Relaxed structures from a DFT study of Pd at the coincidence interface of Cu(111) with N-terminated wurtzite AlN(000-1)

They can include metastable forms and reference structures, such as a clean host or a free molecule. Learned potentials proposed many of the starting structures, and made any amorphous part.

A slab (Al36Cu87N36Pd, net moment 5.9 μB), relaxed in r2SCAN with the first 31 atoms held:
160
Lattice="8.849 2.1896 0 -6.3207 6.5687 0 0 0 35.87" pbc="T T F"
N 1.267 1.196 14.029
N 4.219 1.945 14.029
N 7.164 2.667 14.021
N -0.851 3.387 14.015
N 2.095 4.127 14.029
N 5.051 4.865 14.015
N -2.94 5.584 14.015
N -0.003 6.316 14.021
N 2.949 7.043 14.021
Al 0.829 2.896 14.648
Al 3.787 3.656 14.648
Al -3.355 7.284 14.648
Al -4.211 4.38 14.658
Al 6.729 4.367 14.658
Al -1.257 5.089 14.658
Al 1.676 5.836 14.672
Al -0.412 8.021 14.672
Al 2.525 8.737 14.672
Cu -0.004 0.984 17.049
Cu 6.314 3.134 16.995
Cu -1.249 3.168 16.955
Cu -2.552 5.348 16.955
Cu 0.017 5.346 16.995
Cu 2.546 5.334 17.049
Cu 5.061 5.319 16.955
Cu -5.071 5.355 16.995
Cu -1.282 7.519 17.049
Cu 1.263 7.531 16.978
Cu 2.513 0.97 17.111
Cu 3.792 3.136 17.111
Cu 1.276 3.161 17.111
N 0.842 2.909 6.502
N 4.634 6.559 6.502
N -0.423 8.018 6.501
N 3.791 3.639 6.729
N 6.741 4.369 6.729
N -1.265 5.098 6.729
N 1.685 5.828 6.728
N -3.372 7.289 6.729
N 2.527 8.748 6.728
Al 1.244 1.284 7.069
Al 4.29 1.914 7.068
Al 7.104 2.61 7.066
Al -0.767 3.373 7.067
Al 2.048 4.07 7.069
Al 5.036 4.933 7.067
Al -3.008 5.53 7.067
Al -0.02 6.393 7.066
Al 3.025 7.023 7.066
N 1.265 1.201 9.017
N 4.208 1.938 9.017
N 7.166 2.669 9.015
N -0.848 3.396 9.016
N 2.109 4.129 9.017
N 5.055 4.851 9.016
N -2.946 5.59 9.016
N 0.001 6.31 9.015
N 2.943 7.047 9.015
Al 0.842 2.908 9.585
Al 3.79 3.639 9.596
Al 6.74 4.368 9.592
Al -1.264 5.098 9.592
Al 1.685 5.829 9.595
Al 4.634 6.56 9.58
Al -3.372 7.289 9.596
Al -0.423 8.018 9.583
Al 2.527 8.748 9.594
N 0.842 2.907 11.512
N 3.789 3.64 11.519
N 6.738 4.367 11.511
N -1.262 5.097 11.512
N 1.685 5.829 11.515
N 4.634 6.562 11.505
N -3.37 7.29 11.519
N -0.423 8.017 11.508
N 2.526 8.748 11.515
Al 1.263 1.203 12.104
Al 4.216 1.938 12.104
Al 7.161 2.665 12.099
Al -0.847 3.392 12.094
Al 2.102 4.127 12.104
Al 5.054 4.86 12.094
Al -2.947 5.584 12.094
Al 0 6.315 12.099
Al 2.949 7.046 12.099
Cu -0.01 2.427 19.119
Cu 5.067 2.41 19.134
Cu 7.581 2.413 19.109
Cu -3.804 4.606 19.063
Cu -1.268 4.62 19.062
Cu 1.265 4.628 19.133
Cu 3.799 4.613 19.121
Cu 6.325 4.605 19.063
Cu -5.076 6.793 19.132
Cu -2.534 6.792 19.121
Cu 0.004 6.803 19.11
Cu 2.52 6.805 19.109
Cu 2.525 2.421 19.165
Cu -2.537 3.876 21.124
Cu -1.279 1.681 21.16
Cu 1.249 1.684 21.187
Cu 3.79 1.683 21.191
Cu 6.319 1.681 21.185
Cu -0.012 3.881 21.161
Cu 2.524 3.884 21.189
Cu 5.055 3.878 21.167
Cu -3.802 6.06 21.165
Cu -1.265 6.061 21.159
Cu 1.26 6.073 21.183
Cu 3.786 6.075 21.16
Cu 2.515 8.252 21.184
Cu -0.017 0.951 23.244
Cu 2.512 0.954 23.242
Cu -1.279 3.145 23.205
Cu 3.789 3.145 23.243
Cu 6.312 3.14 23.244
Cu 1.254 3.151 23.234
Cu -5.072 5.338 23.246
Cu -2.538 5.334 23.209
Cu -0.005 5.34 23.235
Cu 2.523 5.346 23.243
Cu 5.048 5.342 23.211
Cu -1.268 7.52 23.242
Cu 1.255 7.525 23.263
Cu -0.016 2.408 25.267
Cu 2.515 2.412 25.3
Cu 5.053 2.404 25.315
Cu 7.574 2.398 25.337
Cu -3.799 4.606 25.279
Cu -1.277 4.597 25.259
Cu 1.257 4.614 25.301
Cu 3.783 4.606 25.281
Cu 6.302 4.606 25.272
Cu -5.08 6.784 25.323
Cu -2.543 6.788 25.28
Cu -0.005 6.797 25.328
Cu 2.507 6.796 25.339
Cu -1.311 1.683 27.311
Cu 1.223 1.69 27.342
Cu 3.78 1.659 27.343
Cu -2.528 3.874 27.337
Cu -0.009 3.852 27.297
Cu 2.531 3.888 27.34
Cu 5.033 3.88 27.342
Cu -1.272 6.035 27.303
Cu 3.805 6.083 27.325
Cu -3.794 6.066 27.361
Cu 6.29 1.708 27.465
Cu 1.229 6.038 27.453
Cu 2.543 8.242 27.484
Cu 2.411 0.961 29.337
Cu -0.174 1.156 29.334
Cu 3.832 3.085 29.331
Cu 1.256 3.254 29.341
Cu -3.805 4.603 29.318
Cu 6.29 4.558 29.314
Cu 2.723 5.373 29.33
Cu -1.389 7.295 29.34
Pd -1.124 4.605 29.425
Cu 1.217 7.5 29.39

A slab (Al36Cu87N36Pd, net moment 5.9 μB), relaxed in r2SCAN with the first 31 atoms held:
160
Lattice="8.849 2.1896 0 -6.3207 6.5687 0 0 0 35.87" pbc="T T F"
N 1.267 1.196 14.029
N 4.219 1.945 14.029
N 7.164 2.667 14.021
N -0.851 3.387 14.015
N 2.095 4.127 14.029
N 5.051 4.865 14.015
N -2.94 5.584 14.015
N -0.003 6.316 14.021
N 2.949 7.043 14.021
Al 0.829 2.896 14.648
Al 3.787 3.656 14.648
Al -3.355 7.284 14.648
Al -4.211 4.38 14.658
Al 6.729 4.367 14.658
Al -1.257 5.089 14.658
Al 1.676 5.836 14.672
Al -0.412 8.021 14.672
Al 2.525 8.737 14.672
Cu -0.004 0.984 17.049
Cu 6.314 3.134 16.995
Cu -1.249 3.168 16.955
Cu -2.552 5.348 16.955
Cu 0.017 5.346 16.995
Cu 2.546 5.334 17.049
Cu 5.061 5.319 16.955
Cu -5.071 5.355 16.995
Cu -1.282 7.519 17.049
Cu 1.263 7.531 16.978
Cu 2.513 0.97 17.111
Cu 3.792 3.136 17.111
Cu 1.276 3.161 17.111
N 0.842 2.909 6.502
N 4.634 6.559 6.502
N -0.423 8.018 6.501
N 3.791 3.639 6.729
N 6.741 4.369 6.729
N -1.265 5.098 6.729
N 1.684 5.828 6.728
N -3.372 7.289 6.729
N 2.527 8.748 6.728
Al 1.244 1.284 7.069
Al 4.29 1.914 7.069
Al 7.104 2.61 7.066
Al -0.767 3.373 7.067
Al 2.048 4.07 7.069
Al 5.036 4.933 7.067
Al -3.008 5.53 7.067
Al -0.021 6.393 7.066
Al 3.025 7.023 7.066
N 1.265 1.201 9.018
N 4.208 1.938 9.017
N 7.166 2.668 9.015
N -0.848 3.396 9.016
N 2.109 4.128 9.018
N 5.055 4.851 9.016
N -2.947 5.59 9.016
N 0.001 6.31 9.015
N 2.943 7.047 9.015
Al 0.842 2.908 9.585
Al 3.79 3.639 9.596
Al 6.74 4.368 9.592
Al -1.264 5.098 9.592
Al 1.685 5.829 9.594
Al 4.634 6.56 9.58
Al -3.372 7.289 9.596
Al -0.423 8.018 9.583
Al 2.527 8.748 9.595
N 0.842 2.907 11.512
N 3.789 3.64 11.519
N 6.738 4.367 11.511
N -1.262 5.097 11.512
N 1.685 5.829 11.515
N 4.634 6.562 11.505
N -3.37 7.29 11.519
N -0.423 8.017 11.508
N 2.526 8.748 11.515
Al 1.263 1.203 12.104
Al 4.216 1.938 12.104
Al 7.161 2.665 12.099
Al -0.847 3.392 12.094
Al 2.102 4.127 12.104
Al 5.054 4.86 12.094
Al -2.947 5.584 12.094
Al 0 6.315 12.099
Al 2.949 7.046 12.1
Cu -0.009 2.426 19.12
Cu 5.067 2.41 19.133
Cu 7.581 2.413 19.109
Cu -3.803 4.605 19.064
Cu -1.268 4.618 19.064
Cu 1.264 4.627 19.132
Cu 3.798 4.612 19.12
Cu 6.326 4.606 19.064
Cu -5.075 6.793 19.132
Cu -2.533 6.791 19.121
Cu 0.004 6.802 19.11
Cu 2.52 6.804 19.11
Cu 2.526 2.42 19.164
Cu -2.536 3.875 21.129
Cu -1.279 1.682 21.16
Cu 1.252 1.683 21.188
Cu 3.791 1.682 21.189
Cu 6.318 1.681 21.182
Cu -0.013 3.878 21.164
Cu 2.522 3.882 21.189
Cu 5.054 3.878 21.164
Cu -3.799 6.059 21.164
Cu -1.265 6.059 21.161
Cu 1.259 6.071 21.182
Cu 3.787 6.073 21.161
Cu 2.516 8.253 21.181
Cu -0.016 0.954 23.24
Cu 2.515 0.952 23.242
Cu -1.278 3.144 23.215
Cu 3.788 3.144 23.24
Cu 6.309 3.142 23.237
Cu 1.254 3.15 23.241
Cu -5.068 5.338 23.24
Cu -2.535 5.331 23.216
Cu -0.006 5.335 23.239
Cu 2.522 5.342 23.24
Cu 5.048 5.339 23.215
Cu -1.27 7.518 23.241
Cu 1.254 7.524 23.252
Cu -0.012 2.413 25.282
Cu 2.516 2.411 25.299
Cu 5.052 2.403 25.312
Cu 7.574 2.4 25.313
Cu -3.802 4.603 25.28
Cu -1.275 4.595 25.279
Cu 1.254 4.611 25.314
Cu 3.784 4.599 25.282
Cu 6.305 4.601 25.276
Cu -5.078 6.785 25.315
Cu -2.544 6.786 25.287
Cu -0.006 6.795 25.317
Cu 2.507 6.792 25.316
Cu -1.29 1.673 27.31
Cu 1.236 1.683 27.343
Cu 3.787 1.662 27.344
Cu -2.539 3.865 27.338
Cu 2.53 3.883 27.343
Cu -1.266 6.044 27.318
Cu 3.785 6.073 27.312
Cu 6.3 1.708 27.425
Cu -0.019 3.86 27.358
Cu 5.043 3.88 27.357
Cu 1.23 6.037 27.429
Cu -3.792 6.052 27.37
Cu 2.547 8.24 27.427
Cu 2.454 0.947 29.341
Cu -0.123 1.109 29.337
Cu 3.828 3.098 29.339
Cu 1.272 3.21 29.34
Cu -3.85 4.539 29.314
Cu -1.282 4.647 29.314
Cu 6.368 4.561 29.313
Cu 2.703 5.357 29.338
Cu -1.35 7.347 29.339
Pd 1.252 7.527 29.503

A slab (Al36Cu87N36Pd, net moment 5.9 μB), relaxed in r2SCAN with the first 31 atoms held:
160
Lattice="8.849 2.1896 0 -6.3207 6.5687 0 0 0 35.87" pbc="T T F"
N 1.267 1.196 14.029
N 4.219 1.945 14.029
N 7.164 2.667 14.021
N -0.851 3.387 14.015
N 2.095 4.127 14.029
N 5.051 4.865 14.015
N -2.94 5.584 14.015
N -0.003 6.316 14.021
N 2.949 7.043 14.021
Al 0.829 2.896 14.648
Al 3.787 3.656 14.648
Al -3.355 7.284 14.648
Al -4.211 4.38 14.658
Al 6.729 4.367 14.658
Al -1.257 5.089 14.658
Al 1.676 5.836 14.672
Al -0.412 8.021 14.672
Al 2.525 8.737 14.672
Cu -0.004 0.984 17.049
Cu 6.314 3.134 16.995
Cu -1.249 3.168 16.955
Cu -2.552 5.348 16.955
Cu 0.017 5.346 16.995
Cu 2.546 5.334 17.049
Cu 5.061 5.319 16.955
Cu -5.071 5.355 16.995
Cu -1.282 7.519 17.049
Cu 1.263 7.531 16.978
Cu 2.513 0.97 17.111
Cu 3.792 3.136 17.111
Cu 1.276 3.161 17.111
N 0.842 2.909 6.502
N 4.634 6.558 6.502
N -0.423 8.018 6.501
N 3.791 3.639 6.729
N 6.741 4.369 6.73
N -1.265 5.098 6.728
N 1.684 5.828 6.729
N -3.372 7.288 6.73
N 2.527 8.748 6.729
Al 1.244 1.284 7.069
Al 4.29 1.914 7.069
Al 7.104 2.61 7.067
Al -0.766 3.373 7.067
Al 2.048 4.069 7.069
Al 5.036 4.933 7.067
Al -3.008 5.53 7.067
Al -0.021 6.393 7.066
Al 3.025 7.023 7.067
N 1.265 1.201 9.017
N 4.208 1.938 9.017
N 7.166 2.668 9.015
N -0.848 3.396 9.016
N 2.109 4.128 9.018
N 5.055 4.851 9.016
N -2.947 5.59 9.016
N 0.001 6.31 9.015
N 2.943 7.047 9.015
Al 0.842 2.908 9.585
Al 3.79 3.639 9.596
Al 6.74 4.368 9.592
Al -1.264 5.098 9.592
Al 1.685 5.829 9.595
Al 4.634 6.56 9.58
Al -3.372 7.289 9.596
Al -0.422 8.018 9.583
Al 2.527 8.748 9.595
N 0.842 2.907 11.512
N 3.789 3.64 11.519
N 6.738 4.367 11.512
N -1.262 5.097 11.512
N 1.685 5.829 11.515
N 4.634 6.562 11.505
N -3.37 7.289 11.519
N -0.423 8.017 11.508
N 2.526 8.748 11.515
Al 1.263 1.203 12.104
Al 4.216 1.938 12.104
Al 7.161 2.665 12.099
Al -0.847 3.392 12.094
Al 2.102 4.127 12.104
Al 5.054 4.86 12.094
Al -2.947 5.584 12.094
Al 0 6.315 12.1
Al 2.949 7.046 12.099
Cu -0.011 2.426 19.12
Cu 5.067 2.409 19.134
Cu 7.58 2.412 19.109
Cu -3.804 4.605 19.061
Cu -1.268 4.619 19.063
Cu 1.263 4.627 19.133
Cu 3.798 4.612 19.122
Cu 6.325 4.605 19.064
Cu -5.077 6.793 19.131
Cu -2.534 6.791 19.12
Cu 0.004 6.802 19.11
Cu 2.519 6.804 19.11
Cu 2.525 2.42 19.165
Cu -2.538 3.875 21.125
Cu -1.282 1.68 21.16
Cu 1.248 1.683 21.187
Cu 3.791 1.681 21.19
Cu 6.318 1.68 21.186
Cu -0.013 3.879 21.162
Cu 2.522 3.883 21.189
Cu 5.055 3.876 21.167
Cu -3.802 6.059 21.163
Cu -1.266 6.061 21.159
Cu 1.258 6.071 21.182
Cu 3.787 6.073 21.162
Cu 2.514 8.251 21.182
Cu -0.021 0.95 23.238
Cu 2.512 0.952 23.238
Cu -1.283 3.143 23.206
Cu 3.788 3.142 23.241
Cu 6.308 3.138 23.247
Cu 1.252 3.15 23.235
Cu -5.073 5.338 23.243
Cu -2.539 5.333 23.209
Cu -0.007 5.338 23.235
Cu 2.523 5.344 23.24
Cu 5.047 5.337 23.216
Cu -1.269 7.518 23.246
Cu 1.254 7.522 23.261
Cu -0.019 2.406 25.266
Cu 2.511 2.408 25.298
Cu 5.049 2.402 25.323
Cu 7.571 2.396 25.332
Cu -3.803 4.603 25.271
Cu -1.28 4.596 25.26
Cu 1.256 4.612 25.3
Cu 3.78 4.596 25.286
Cu 6.301 4.599 25.279
Cu -5.084 6.789 25.317
Cu -2.544 6.789 25.28
Cu -0.002 6.794 25.331
Cu 2.507 6.792 25.331
Cu -1.298 1.678 27.315
Cu 1.219 1.686 27.348
Cu 3.773 1.661 27.349
Cu -2.538 3.871 27.329
Cu -0.033 3.864 27.292
Cu 2.529 3.881 27.344
Cu -1.27 6.039 27.311
Cu -3.797 6.065 27.343
Cu 3.803 6.078 27.315
Cu 5.035 3.879 27.365
Cu 6.295 1.708 27.465
Cu 1.233 6.023 27.456
Cu 2.539 8.226 27.457
Cu 2.419 0.919 29.341
Cu -0.187 1.046 29.342
Cu 3.826 3.072 29.344
Cu -3.796 4.622 29.306
Cu -1.222 4.617 29.311
Cu 6.346 4.595 29.312
Cu 2.775 5.393 29.342
Cu -1.379 7.302 29.331
Pd 1.168 3.283 29.436
Cu 1.229 7.479 29.384

A slab (Al36Cu87N36Pd, net moment 5.9 μB), relaxed in r2SCAN with the first 31 atoms held:
160
Lattice="8.849 2.1896 0 -6.3207 6.5687 0 0 0 35.87" pbc="T T F"
N 1.267 1.196 14.029
N 4.219 1.945 14.029
N 7.164 2.667 14.021
N -0.851 3.387 14.015
N 2.095 4.127 14.029
N 5.051 4.865 14.015
N -2.94 5.584 14.015
N -0.003 6.316 14.021
N 2.949 7.043 14.021
Al 0.829 2.896 14.648
Al 3.787 3.656 14.648
Al -3.355 7.284 14.648
Al -4.211 4.38 14.658
Al 6.729 4.367 14.658
Al -1.257 5.089 14.658
Al 1.676 5.836 14.672
Al -0.412 8.021 14.672
Al 2.525 8.737 14.672
Cu -0.004 0.984 17.049
Cu 6.314 3.134 16.995
Cu -1.249 3.168 16.955
Cu -2.552 5.348 16.955
Cu 0.017 5.346 16.995
Cu 2.546 5.334 17.049
Cu 5.061 5.319 16.955
Cu -5.071 5.355 16.995
Cu -1.282 7.519 17.049
Cu 1.263 7.531 16.978
Cu 2.513 0.97 17.111
Cu 3.792 3.136 17.111
Cu 1.276 3.161 17.111
N 0.842 2.909 6.502
N 4.634 6.559 6.502
N -0.423 8.018 6.501
N 3.791 3.639 6.729
N 6.741 4.369 6.729
N -1.265 5.098 6.729
N 1.684 5.828 6.728
N -3.372 7.288 6.729
N 2.527 8.748 6.728
Al 1.244 1.284 7.069
Al 4.29 1.914 7.068
Al 7.104 2.61 7.066
Al -0.767 3.373 7.067
Al 2.048 4.07 7.069
Al 5.036 4.933 7.067
Al -3.008 5.53 7.067
Al -0.021 6.393 7.066
Al 3.025 7.023 7.066
N 1.265 1.201 9.017
N 4.208 1.938 9.017
N 7.166 2.668 9.015
N -0.848 3.396 9.016
N 2.109 4.129 9.017
N 5.055 4.851 9.016
N -2.947 5.59 9.016
N 0.001 6.31 9.015
N 2.943 7.047 9.015
Al 0.842 2.908 9.585
Al 3.79 3.639 9.596
Al 6.74 4.368 9.592
Al -1.264 5.098 9.592
Al 1.684 5.829 9.594
Al 4.634 6.56 9.58
Al -3.372 7.289 9.596
Al -0.423 8.018 9.583
Al 2.527 8.748 9.594
N 0.842 2.907 11.512
N 3.789 3.64 11.519
N 6.738 4.367 11.511
N -1.262 5.097 11.512
N 1.685 5.829 11.515
N 4.634 6.562 11.505
N -3.37 7.29 11.519
N -0.423 8.017 11.508
N 2.526 8.748 11.515
Al 1.263 1.203 12.104
Al 4.216 1.938 12.104
Al 7.161 2.665 12.099
Al -0.847 3.392 12.094
Al 2.102 4.127 12.104
Al 5.054 4.86 12.094
Al -2.947 5.584 12.094
Al 0 6.315 12.099
Al 2.949 7.046 12.099
Cu -0.008 2.423 19.12
Cu 5.067 2.409 19.134
Cu 7.58 2.412 19.11
Cu -3.803 4.605 19.065
Cu -1.267 4.618 19.065
Cu 1.264 4.625 19.131
Cu 3.799 4.612 19.117
Cu 6.327 4.606 19.064
Cu -5.076 6.79 19.133
Cu -2.534 6.79 19.122
Cu 0.003 6.8 19.109
Cu 2.519 6.803 19.107
Cu 2.526 2.417 19.162
Cu -2.535 3.878 21.132
Cu -1.276 1.683 21.16
Cu 1.256 1.678 21.188
Cu 3.793 1.681 21.192
Cu 6.316 1.678 21.183
Cu -0.011 3.877 21.16
Cu 2.524 3.882 21.18
Cu 5.057 3.881 21.163
Cu -3.798 6.058 21.169
Cu -1.267 6.059 21.165
Cu 1.257 6.069 21.179
Cu 3.787 6.072 21.157
Cu 2.514 8.248 21.182
Cu -0.013 0.949 23.235
Cu -1.274 3.147 23.216
Cu 1.259 3.145 23.225
Cu 3.79 3.148 23.231
Cu 6.31 3.141 23.227
Cu -5.068 5.335 23.238
Cu -2.538 5.332 23.238
Cu -0.012 5.333 23.238
Cu 2.522 5.34 23.23
Cu 5.05 5.345 23.217
Cu 2.525 0.947 23.254
Cu -1.275 7.513 23.253
Cu 1.245 7.517 23.256
Cu -0.002 2.409 25.268
Cu 2.524 2.415 25.29
Cu 5.044 2.408 25.292
Cu 7.572 2.406 25.298
Cu -3.809 4.605 25.302
Cu -1.277 4.596 25.301
Cu 1.255 4.608 25.281
Cu 3.783 4.612 25.278
Cu 6.31 4.6 25.264
Cu -5.066 6.781 25.308
Cu -2.539 6.773 25.342
Cu -0.026 6.776 25.334
Cu 2.511 6.791 25.303
Cu -1.27 1.688 27.309
Cu 1.259 1.67 27.329
Cu 3.778 1.699 27.349
Cu -2.571 3.855 27.333
Cu 0.017 3.859 27.323
Cu 2.519 3.893 27.326
Cu 5.042 3.877 27.318
Cu 6.318 1.702 27.351
Cu -3.843 6.038 27.441
Cu 1.267 6.06 27.377
Cu 3.778 6.09 27.357
Cu 2.538 8.238 27.387
Pd -1.288 6.01 27.621
Cu -0.005 1.012 29.348
Cu 2.536 1.073 29.341
Cu -1.268 3.172 29.288
Cu 1.256 3.181 29.344
Cu 5.048 5.328 29.318
Cu 2.517 5.371 29.331
Cu 1.231 7.576 29.337
Cu 3.765 3.237 29.409
Cu 6.343 3.22 29.398
Cu -1.276 7.748 29.436

A slab (Al36Cu87N36Pd, net moment 5.9 μB), relaxed in r2SCAN with the first 31 atoms held:
160
Lattice="8.849 2.1896 0 -6.3207 6.5687 0 0 0 35.87" pbc="T T F"
N 1.267 1.196 14.029
N 4.219 1.945 14.029
N 7.164 2.667 14.021
N -0.851 3.387 14.015
N 2.095 4.127 14.029
N 5.051 4.865 14.015
N -2.94 5.584 14.015
N -0.003 6.316 14.021
N 2.949 7.043 14.021
Al 0.829 2.896 14.648
Al 3.787 3.656 14.648
Al -3.355 7.284 14.648
Al -4.211 4.38 14.658
Al 6.729 4.367 14.658
Al -1.257 5.089 14.658
Al 1.676 5.836 14.672
Al -0.412 8.021 14.672
Al 2.525 8.737 14.672
Cu -0.004 0.984 17.049
Cu 6.314 3.134 16.995
Cu -1.249 3.168 16.955
Cu -2.552 5.348 16.955
Cu 0.017 5.346 16.995
Cu 2.546 5.334 17.049
Cu 5.061 5.319 16.955
Cu -5.071 5.355 16.995
Cu -1.282 7.519 17.049
Cu 1.263 7.531 16.978
Cu 2.513 0.97 17.111
Cu 3.792 3.136 17.111
Cu 1.276 3.161 17.111
N 0.842 2.909 6.502
N 4.634 6.559 6.502
N -0.423 8.018 6.501
N 3.791 3.639 6.729
N 6.741 4.369 6.729
N -1.265 5.098 6.729
N 1.684 5.828 6.728
N -3.372 7.289 6.729
N 2.527 8.748 6.728
Al 1.244 1.284 7.069
Al 4.29 1.914 7.069
Al 7.104 2.61 7.067
Al -0.767 3.373 7.068
Al 2.048 4.07 7.069
Al 5.036 4.933 7.067
Al -3.008 5.53 7.067
Al -0.021 6.393 7.067
Al 3.025 7.023 7.067
N 1.265 1.201 9.018
N 4.208 1.938 9.018
N 7.166 2.668 9.015
N -0.848 3.396 9.016
N 2.109 4.128 9.018
N 5.055 4.851 9.016
N -2.947 5.59 9.016
N 0.001 6.31 9.015
N 2.943 7.047 9.015
Al 0.842 2.908 9.585
Al 3.79 3.639 9.596
Al 6.74 4.368 9.592
Al -1.264 5.098 9.592
Al 1.685 5.829 9.595
Al 4.634 6.56 9.58
Al -3.372 7.289 9.596
Al -0.423 8.018 9.583
Al 2.527 8.748 9.595
N 0.842 2.907 11.513
N 3.789 3.64 11.519
N 6.738 4.367 11.511
N -1.262 5.097 11.511
N 1.685 5.829 11.515
N 4.634 6.562 11.505
N -3.37 7.29 11.519
N -0.423 8.017 11.508
N 2.526 8.748 11.515
Al 1.263 1.203 12.104
Al 4.216 1.938 12.104
Al 7.161 2.665 12.099
Al -0.847 3.392 12.094
Al 2.102 4.127 12.104
Al 5.054 4.86 12.094
Al -2.947 5.584 12.094
Al -0.001 6.315 12.099
Al 2.949 7.046 12.1
Cu -0.01 2.427 19.119
Cu 5.067 2.41 19.134
Cu 7.581 2.413 19.109
Cu -3.804 4.606 19.063
Cu -1.267 4.62 19.063
Cu 1.264 4.628 19.133
Cu 3.798 4.613 19.121
Cu 6.325 4.606 19.062
Cu -5.076 6.794 19.132
Cu -2.534 6.791 19.12
Cu 0.005 6.803 19.11
Cu 2.52 6.805 19.11
Cu 2.526 2.421 19.165
Cu -2.536 3.875 21.123
Cu -1.278 1.683 21.159
Cu 1.249 1.686 21.188
Cu 3.791 1.682 21.189
Cu 6.319 1.682 21.184
Cu -0.012 3.88 21.163
Cu 2.523 3.886 21.19
Cu 5.055 3.879 21.166
Cu -3.802 6.06 21.163
Cu -1.264 6.061 21.158
Cu 1.26 6.073 21.184
Cu 3.787 6.075 21.162
Cu 2.516 8.254 21.183
Cu -0.019 0.954 23.243
Cu 2.512 0.955 23.238
Cu -1.279 3.145 23.208
Cu 3.788 3.146 23.239
Cu 6.311 3.141 23.24
Cu 1.255 3.154 23.241
Cu -5.072 5.34 23.245
Cu -2.537 5.333 23.205
Cu -0.003 5.339 23.237
Cu 2.523 5.347 23.246
Cu 5.048 5.342 23.213
Cu -1.266 7.519 23.241
Cu 1.257 7.526 23.263
Cu -0.017 2.412 25.273
Cu 2.519 2.412 25.303
Cu 5.053 2.401 25.309
Cu 7.57 2.399 25.335
Cu -3.801 4.609 25.275
Cu -1.276 4.595 25.261
Cu 1.258 4.617 25.312
Cu 3.784 4.607 25.281
Cu 6.301 4.603 25.269
Cu -5.084 6.79 25.315
Cu -2.542 6.788 25.271
Cu 0 6.795 25.329
Cu 2.507 6.798 25.342
Cu -1.315 1.688 27.312
Cu 1.227 1.697 27.339
Cu 3.784 1.652 27.346
Cu -2.543 3.866 27.329
Cu -0.01 3.858 27.322
Cu 2.538 3.89 27.343
Cu 5.028 3.866 27.337
Cu -1.271 6.012 27.293
Cu -3.792 6.077 27.339
Cu 3.809 6.09 27.331
Cu 6.301 1.703 27.461
Cu 1.233 6.042 27.474
Cu 2.548 8.252 27.473
Cu 2.371 0.939 29.346
Cu -0.178 1.18 29.334
Cu 3.828 3.084 29.342
Cu 1.266 3.255 29.332
Cu -1.217 4.53 29.314
Cu 6.253 4.57 29.309
Cu -3.771 4.674 29.314
Cu 2.749 5.372 29.337
Pd -1.361 7.222 29.444
Cu 1.28 7.538 29.404
